First-principles data

Task: estimate the r2SCAN+rVV10 result for orthorhombic In<sub>5</sub>P<sub>3</sub>S<sub>3</sub> (Pmm2).
Answer: electron mass (along a) 0.15 m_e, electron mass (along c) 0.16 m_e and electron mass (along b) 0.17 m_e